Task: estimate the HSE06 result for the point defect B<sub>C</sub> (site 2 of 2) in CSi<sub>7</sub> (Cm, No. 8) (1 in every 4 substituted).
Answer: density of states N(E) averaged over approximately E<sub>F</sub> ± 0.4 eV 0.085 states/eV per atom

Q: What does PBEsol give for the point defect Zr<sub>Ca</sub> in Au<sub>4</sub>CaMgY<sub>2</sub> (R-3m, No. 166) (1 in every 4 substituted)?
A: The substitution energy E<sub>sub</sub> is 0.5 eV.

Task: estimate the PBEsol result for FeGeTa (P6<sub>3</sub>mc, No. 186).
Answer: density of states N(E) averaged over approximately E<sub>F</sub> ± 0.2 eV 0.695 states/eV per atom, spin polarization P close to the Fermi level -63.74 %, modulus of rigidity (Hill average) 87.05 GPa, VRH Young's modulus 227.9 GPa, elastic modulus C<sub>11</sub> 347.7 GPa and elastic modulus C<sub>12</sub> 163.2 GPa

Task: estimate the r2SCAN+rVV10 result for Cl<sub>3</sub>LiMn (R-3, No. 148).
Answer: heat of formation -1.9 eV per atom

Q: What does PBEsol give for CoGe<sub>3</sub>Ni<sub>2</sub>PdZr<sub>2</sub> (Amm2, No. 38) (remark: doubtful: the cell and its end members may not have kept one structure)?
A: The mixing energy relative to Zr<sub>2</sub>CoPd<sub>3</sub>Ge<sub>3</sub> and Zr<sub>2</sub>CoNi<sub>3</sub>Ge<sub>3</sub> in the Amm2 structure is -7.631 meV/atom.

Q: What does HSE06 give for the point defect Ge<sub>As</sub> (site 1 of 2) in Al<sub>7</sub>As<sub>2</sub>P<sub>5</sub> (R3m, No. 160) (1 in every 8 substituted) (remark: doubtful)?
A: The calculated maximum gap around the Fermi energy is 1.172 eV, the cell spin magnetic moment is 0.000 Bohr magnetons and the highest spin moment of any atom is 0.000 Bohr magnetons.

Task: estimate the r2SCAN result for LaNbO4 (I41/a) (remark: doubtful: the cell is unstable against strain in DFT).
Answer: elastic modulus C<sub>11</sub> 195.6 GPa, elastic modulus C<sub>12</sub> 121.7 GPa, elastic modulus C<sub>13</sub> 72.81 GPa, elastic modulus C<sub>33</sub> 166.3 GPa and elastic modulus C<sub>44</sub> 36.63 GPa

Task: estimate the r2SCAN result for Ag<sub>3</sub>PSe<sub>4</sub> (I-42m, No. 121).
Answer: volume 25 Å^3/atom

Task: estimate the GAM result for the point defect As<sub>O</sub> (site 1 of 5) in triclinic CaGe<sub>2</sub>O<sub>5</sub> (1 in every 20 substituted).
Answer: calculated maximum gap around the Fermi energy 0.693 eV and calculated energy separation between the highest filled and lowest empty states 0.693 eV

Q: What does r2SCAN give for the point defect Ag<sub>Cu</sub><sup>0</sup> in Ag<sub>3</sub>Ba<sub>4</sub>Cu (Pmm2, No. 25) (32-atom simulation cell)?
A: The density of states N(E) averaged over approximately E<sub>F</sub> ± 0.4 eV is 0.733 states/eV per atom.

Task: estimate the HSE06 result for MgSc3N (P1).
Answer: density of states N(E) averaged over approximately E<sub>F</sub> ± 0.4 eV 0.604 states/eV per atom

Task: estimate the r2SCAN result for the point defect V<sub>Sn</sub><sup>0</sup> (next to 3 Ge and 1 Sn) in CGe<sub>5</sub>Sn<sub>2</sub> (Pm, No. 6) (32-atom simulation cell).
Answer: density of states N(E) averaged over approximately E<sub>F</sub> ± 0.4 eV 0.208 states/eV per atom

Task: estimate the PBEsol result for HfO<sub>8</sub>SiSn<sub>2</sub> (Immm, No. 71).
Answer: volume 11 Å^3/atom

Q: What does HSE06 give for the point defect V<sub>Ra</sub><sup>0</sup> in FeO<sub>6</sub>Ra<sub>2</sub>Ta (Fm-3m, No. 225) (supercell size: 40 atoms, reference: pure elements) (remark: not the ground state; doubtful: it includes the strain energy of another functional's geometry)?
A: The formation energy is 10.3 eV.

Q: What does HSE12s give for the (110) surface of thorium disulphide (Fm-3m, No. 225) (11.7 Å thick layer)?
A: The calculated band gap is 2.5 eV.

Q: What does r2SCAN+SOC give for CuHfInPt (F-43m, No. 216)?
A: The volume is 17 Å^3/atom.

Q: What does PBEsol give for the point defect C<sub>i</sub><sup>0</sup> in OSc<sub>3</sub> (P6<sub>3</sub>22, No. 182) (supercell size: 24 atoms, chemical potential limit: O-rich)?
A: The formation energy is -1.3 eV.

Q: What does r2SCAN give for the point defect In<sub>Mg</sub> in LaMgY (I4mm, No. 107) (1 in every 9 substituted)?
A: The substitution energy E<sub>sub</sub> is -1.0 eV.

Task: estimate the HISS result for a sheet of CdI2-type vanadium dibromide (P-3m1, No. 164) (2 ML) (remark: not the ground state).
Answer: calculated band gap 5.1 eV

Task: estimate the PBEsol result for the (100) surface of CrFeSi<sub>2</sub>Y (I-4m2, No. 119) (7.7 Å thick layer).
Answer: surface energy γ 2.2 J/m2

Q: What does LDA give for Al<sub>2</sub>Ga<sub>3</sub>N<sub>2</sub>Sb<sub>3</sub> (Cm, No. 8)?
A: The density of states N(E) averaged over approximately E<sub>F</sub> ± 0.2 eV is 0.117 states/eV per atom.

Q: What does HSE06 give for the point defect Si<sub>Ni</sub><sup>0</sup> (10-fold site) in CeNi<sub>9</sub>Si<sub>2</sub> (I4<sub>1</sub>/amd, No. 141) (supercell size: 24 atoms, reference: pure elements) (remark: doubtful: it includes the strain energy of another functional's geometry)?
A: The formation energy is -1.0 eV.

Task: estimate the sX-LDA result for a neutral O vacancy (next to 2 Hf and 2 Zn) in Zn4HfSnO8 (P2/m) (28-atom cell).
Answer: calculated maximum gap around the Fermi energy 2.123 eV and calculated energy separation between the highest filled and lowest empty states 2.123 eV

Q: What does vdW-DF-C09 give for the (001) surface of AgAlCu<sub>2</sub> (Pmmn, No. 59) (14.0 Å thick layer)?
A: The surface energy γ is 1.5 J/m2.